Calculated properties

Q: What does ωB97X-D3(BJ) give for gaseous GaH2(AsH3)⁺ (singlet, cation of: (arsine)dihydridogallium)?
A: The zero-point energy EZP is 1.057 eV and the max. harmonic vib. freq. is 2396 cm-1.

Task: estimate the LDA result for tetragonal (P42/nmc) Hf0.5Zr0.5O2 with Ca on 3.12% of the cation sites and compensating vacancies on 1.56% of the O sites (clamped to the polar phase's (111) plane at +2% biaxial strain, in its own lowest orientation, one quasi-random Zr16Hf15CaO63 cell) (remark: the same calculation in r2SCAN+rVV10 missed its lab check; the tetragonal cell is distorted, and is tetragonal only on average).
Answer: relative energy with respect to the ferroelectric Pca2_1 film 7.4 meV per formula unit

Task: estimate the B2GP-PLYP-D3(BJ)//ωB97X-D3(BJ) result for the gas-phase dissociative electron attachment e⁻ + C6F12O → CF3CFC(O)CF2CF3⁻ + CF3 (parent molecule: perfluoro(2-methyl-3-pentanone)) (remark: not checked against measurements).
Answer: thermodynamic energy threshold E_thr at 0 K -0.08 eV

Task: estimate the r²SCAN result for a Zn atom (bonded to 4 O; 3.13 Å from the defect) at an O vacancy (charge +2; the missing O was bonded to 2 Ga and 1 Zn; nearest metals Ga at 1.6 Å, Zn at 1.9 Å, Zn at 2.5 Å, Ga at 2.8 Å and Zn at 3.1 Å) in am-InGaZnO4 (remark: not checked against measurements; a learned potential made the glass; includes a lasting rearrangement of the glass; without the cell's charged background, about 0.2 eV higher per unit of positive charge; with the core hole its sign may differ).
Answer: Zn 1s BE shift (initial state only) vs. mean Zn BE of the defect-free film -0.20 eV and change in the atom's initial-state Zn 1s binding energy on introducing the defect -0.15 eV

Task: estimate the transition-state theory on r2SCAN+rVV10 result for the reaction O-H* + Hf(MeCp)2Me2 → O-Hf(MeCp)2Me* + CH4 (Hf(MeCp)2Me2 = dimethylbis(methylcyclopentadienyl)hafnium) at a full inhibitor layer of (dimethylamino)trimethylsilane (bound by SiMe3(NMe2) + H* → SiC3H9* + C2H7N; 2.5 per nm²), less one molecule per cell, on non-crystalline HfO2 with 6.7 surface OH groups per square nanometer (surface cell area 1.19 nm², p = 10 Pa) (remark: not checked against measurements; one patch of a glass that a learned potential made; with estimated vibrations).
Answer: Arrhenius activation energy of the reaction from the adsorbed state at 250 °C 1.36 eV, log10 of the pre-exponential factor for the reaction from the adsorbed state in s⁻¹ at 250 °C 11.6, log10 of the rate constant from the adsorbed state in s⁻¹ at 250 °C -1.5 and log10 of the reaction probability at 250 °C -10.8

Task: estimate the rev-vdW-DF2 result for the transition state for diffusion of N into the Al-terminated θ-CuAl2(001) surface (1.4 N atoms per nm², between the lowest-energy surface and subsurface (depth ≤ 2.15 Å) sites).
Answer: height h of N above the top atoms of the bare surface -0.80 Å, N–Al NN distance 1.84 Å, N–Cu NN distance 2.15 Å and Bader charge of the nitrogen atom -2.20 e

Task: estimate the r²SCAN result for wurtzite-type Al0.67Sc0.33N containing 4.17 at.% substitutional arsenic on an anion basis (zero external stress, random alloy modelled by one Al32Sc16N46As2 SQS) (remark: not checked against measurements).
Answer: unit-cell dimension a 3.292 Å and unit-cell edge c 5.091 Å

Q: What does CCSD(T)//PBE0-D3(BJ) give for the gas-phase reaction SnH3(hmds) → SnH2 + SiMe3(NHSiMe3) (hmds: bis(trimethylsilyl)amido) (remark: not checked against measurements)?
A: The reaction enthalpy change, ΔH_rxn (298 K) is 82.6 kJ mol⁻¹.

Task: estimate the r²SCAN result for Co substituting for Al at the Σ3 (111)[1-10] symmetric tilt grain boundary in CsCl-type RuAl (most stable site, one solute atom per 0.62 nm²).
Answer: nearest Ru neighbor distance of the Co solute 2.51 Å, nearest Al neighbor distance of the Co solute 3.04 Å, net Bader charge of the Co solute 0.31 e, m_Hirshfeld of the Co solute 2.09 μB and Voronoi atomic volume of segregated Co 14.1 Å3

Q: What does PBE0-D3(BJ)//ωB97X-D3(BJ) give for the gas-phase electron-impact dissociative ionization e + SiHF2Cl → SiHF2⁺ + Cl + 2e (remark: not checked against measurements)?
A: The thermodynamic energy threshold E_thr at 0 K is 13.40 eV.

Task: estimate the RPBE ΔSCF on r2SCAN+rVV10 geometries result for a surface Mo atom (bonded to H, O and 10 Mo, and to S of the adsorbate; 1.1 Å below the adsorbate-free surface's top heavy atom) beside reacted EtSH (split into C2H5S (on Mo) and H (on Mo)) on Mo(110)-(2×1) with 0.5 ML of O in threefold hollow sites (adsorbate coverage of 0.89 per nm²) (remark: its lab check passed, but had no case like this; other products may be lower).
Answer: Mo 3d5/2 binding energy (referenced to the Fermi level, calibrated to one measured line) 228.10 eV and Mo 3d5/2 CLS relative to the substrate component 0.21 eV

Q: What does HSE06-D3(BJ)//r2SCAN+rVV10 give for the reaction [C4H12NSi]* + Mo(CO)6 → [C4H12NSi]Mo(CO)5* + CO at a full inhibitor layer of bis(dimethylamino)dimethylsilane (bound by SiMe2(NMe2)2 + H* → SiC4H12N* + C2H7N; 1.8 per nm²), less one molecule per cell, on amorphous Al2O3 with 7.2 OH per nm² (1.11 nm² cell) (remark: not checked against measurements; one patch of a glass that a learned potential made; the slab has a lower form)?
A: The transition-state energy relative to the separated reactants is 0.82 eV, the reaction barrier from the adsorbed state is 1.69 eV, the reaction energy from the separated reactants to the adsorbed products is 0.15 eV and the reaction energy from the separated reactants to the separated products is 0.24 eV.